| Crystal | Space group | Case | Method | Remark | E<sub>surf</sub> [J/m²] |
|---|---|---|---|---|---|
| hexagonal YAu<sub>2</sub>In (10-10) | P6<sub>3</sub>/mmc | thickness t = 12.2 Å | HSE06 | doubtful: it includes the strain energy of another functional's geometry | 1.32 |